{"formula": "MoNiAs (10-10) surface", "sg": "P-62m, hexagonal", "case": "slab thickness = 5.2 Å", "xc": "PET-OMat-S (machine-learned potential)", "surface energy [J/m²]": 1.58}
{"formula": "Pb3SnS2Se2", "sg": "Cmmm, orthorhombic", "case": "neutral vacant lead site (next to 2 S and 4 Se), 32-atom supercell, elemental reference states", "xc": "HSE06", "remark": "doubtful: it includes the strain energy of another functional's geometry", "formation energy [eV]": 1.22}
{"formula": "CaZnIn4", "case": "(110) slab, film thickness ~13 Å, plane indexed on the ordered lattice, Mg replacing the outermost Ca atoms", "xc": "GAM", "density of states within about 0.2 eV of the Fermi level [states/eV per atom]": 0.408}
{"formula": "CsAu2As", "sg": "Cmcm, orthorhombic", "xc": "N12", "mean electron effective mass [electron masses]": 0.26}
{"formula": "NaPdPS4", "sg": "Fmmm, orthorhombic", "case": "neutral phosphorus-on-sulfur antisite defect, supercell size: 28 atoms", "xc": "HSE06", "calculated widest gap near the Fermi level [eV]": 1.384, "calculated gap between filled and empty levels [eV]": 1.384, "net spin moment of the cell [μB]": 1, "largest spin moment on one atom [μB]": 0.274}
{"formula": "Al8PAs5Sb2", "sg": "Pm", "xc": "HSE06", "calculated widest gap near the Fermi level [eV]": 1.460, "calculated gap between filled and empty levels [eV]": 1.460}
{"formula": "WRh3 (001) surface", "sg": "Pmmn, orthorhombic", "case": "slab thickness = 4.7 Å", "xc": "r²SCAN", "density of states within about 0.2 eV of the Fermi level [states/eV per atom]": 1.387}
{"formula": "Cd3Zn3Se5Te", "sg": "Cm", "xc": "PET-MAD-S 1.6+D3(BJ) (machine-learned potential)", "formation energy [eV per atom]": -0.74}
{"formula": "LuScS2Br2", "case": "substitutional iodine on the bromine site (next to 2 Lu) in a sheet, substituted fraction x = 1/12", "xc": "HSE06", "lattice constant a [Å]": 3.871, "lattice constant b [Å]": 5.183, "height between the outermost atoms [Å]": 6.272, "mean distance from the doped site to its 2 nearest neighbours [Å]": 2.977, "change in area per atom [%]": 0.224}
{"formula": "InAl5PAs5", "sg": "P3m1, trigonal", "case": "neutral arsenic interstitial, 48-atom supercell, elemental reference states", "xc": "r²SCAN+D3(BJ)", "formation energy [eV]": 3.23}
{"formula": "HgZnCdSSe2", "sg": "P1, triclinic", "xc": "Stillinger-Weber (force field)", "bulk modulus [GPa]": 62}
{"formula": "BaAuSn (11-20) surface", "sg": "P6_3/mmc, hexagonal", "case": "slab thickness = 9.4 Å", "xc": "HSE06", "density of states within about 0.2 eV of the Fermi level [states/eV per atom]": 0.899}
{"formula": "NbNiGe", "sg": "Pnma", "case": "(010) surface, 3.7 Å film", "xc": "r²SCAN+rVV10", "work function [eV]": 4.49}
{"formula": "ordered In0.5Ga0.5Sb (110) surface", "sg": "Pmc2_1, orthorhombic", "case": "slab thickness = 11.6 Å", "xc": "LDA", "remark": "doubtful: it includes the strain energy of another functional's geometry", "surface energy [J/m²]": 0.50}
{"formula": "Sr4TiCoO8", "sg": "Cmmm, orthorhombic", "case": "neutral vacant strontium site (site 2 of 2), supercell size: 28 atoms", "xc": "PBEsol", "density of states within about 0.4 eV of the Fermi level [states/eV per atom]": 0.403, "spin polarisation near the Fermi level [%]": -73.18, "net spin moment of the cell [μB]": 4, "largest spin moment on one atom [μB]": 1.114}
{"formula": "Zr8NO2 (10-10) surface", "sg": "P-3m1, trigonal", "case": "slab thickness = 11.7 Å", "xc": "PBEsol", "density of states within about 0.2 eV of the Fermi level [states/eV per atom]": 0.953}
{"formula": "TaPt2Se5Te", "sg": "Cm", "case": "Sb substituting for Te, 1 in 6", "xc": "SG4", "remark": "doubtful: it includes the strain energy of another functional's geometry", "substitution energy [eV]": 0.25}
{"formula": "ZrCo4P2 (001) surface", "sg": "P4_2/mnm, tetragonal", "case": "slab thickness = 3.5 Å", "xc": "PBEsol", "work function [eV]": 4.50}
{"formula": "MgLa2Zn4Si3", "sg": "P-4m2, tetragonal", "case": "substitutional nickel on the zinc site (site 3 of 3), 25% Ni substitution", "xc": "r²SCAN", "lattice constant a [Å]": 4.219, "lattice constant c [Å]": 10.43, "mean distance from the doped site to its 5 nearest neighbours [Å]": 2.415, "change in volume per atom [%]": -3.446}
{"formula": "Co2Ni3Al5", "sg": "C2/m, monoclinic", "xc": "MS2", "density of states within about 0.4 eV of the Fermi level [states/eV per atom]": 0.571}
{"formula": "Fe2Si", "sg": "P-3m1, trigonal", "case": "substitutional iridium on the iron site (next to 2 Fe and 6 Si), substituted fraction x = 1/24", "xc": "HSE06", "remark": "doubtful: it includes the strain energy of another functional's geometry", "substitution energy [eV]": -1.75}
{"formula": "As5P3", "sg": "P1, triclinic", "xc": "vdW-DF2", "formation energy [eV per atom]": 0.05}
{"formula": "NiAl5", "sg": "P-3m1, trigonal", "xc": "LDA", "remark": "doubtful: it includes the strain energy of another functional's geometry", "formation energy [eV per atom]": -0.15}
{"formula": "YbAu3 (001) surface", "sg": "Pmmn, orthorhombic", "case": "slab thickness = 15.6 Å", "xc": "MACE-MPA-0 (machine-learned potential)", "surface energy [J/m²]": 0.87}
{"formula": "B2 TiRu", "case": "substitutional gold on the ruthenium site, substituted fraction x = 1/16", "xc": "r²SCAN", "density of states within about 0.4 eV of the Fermi level [states/eV per atom]": 0.400}
{"formula": "InGaAl3P5", "sg": "Cm", "case": "neutral P vacancy (site 3 of 5), 30-atom cell", "xc": "HSE06", "calculated widest gap near the Fermi level [eV]": 0.621, "calculated gap between filled and empty levels [eV]": 0.000, "net spin moment of the cell [μB]": 1, "largest spin moment on one atom [μB]": 0.094}
{"formula": "CsAcTe2 (11-20) surface", "sg": "R-3m, rhombohedral", "case": "slab thickness = 9.7 Å", "xc": "MS-PBEl", "ionization potential [eV]": 4.25}
{"formula": "InGaNb2O8", "sg": "P2, monoclinic", "xc": "OFR2", "remark": "doubtful", "hole mass (harmonic mean over directions) [m_e]": 2.499}
{"formula": "YCo4Sn2Ge4", "sg": "I-42m, tetragonal", "xc": "PET-OMat-S (machine-learned potential)", "formation energy [eV per atom]": -0.33}
{"formula": "Y6Te3Se2", "sg": "C2/m, monoclinic", "case": "substitutional sulfur on the selenium site, substituted fraction x = 1/6", "xc": "PBEsol", "density of states within about 0.4 eV of the Fermi level [states/eV per atom]": 0.612}
{"formula": "Au2Cu4Sn3Bi3", "sg": "P3m1, trigonal", "case": "neutral vacant copper site (site 1 of 4), 36-atom supercell, elemental reference states", "xc": "LDA", "remark": "doubtful: it includes the strain energy of another functional's geometry", "formation energy [eV]": 0.35}
{"formula": "VSiC2", "sg": "P3m1", "case": "P substituting for Si (site 2 of 3), 1 in 12", "xc": "r²SCAN", "lattice constant a [Å]": 3.099, "lattice constant c [Å]": 15.68, "mean distance from the doped site to its 4 nearest neighbours [Å]": 1.833, "change in volume per atom [%]": -0.330}